the gas-phase dissociation ZrCl(OH)3 → Zr(OH)3 + Cl; CCSD(T)//ωB97X-D3(BJ) (remark: not checked against measurements); bond strength (BDE, 0 K) 5.13 eV